Calculated properties

1. K2Ni3S4 [Fddd, orthorhombic], (001) face, outermost layer K, subsurface 2 S, from the bulk band edges: HSE06 hybrid DFT E_vac − E_CBM 1.71 eV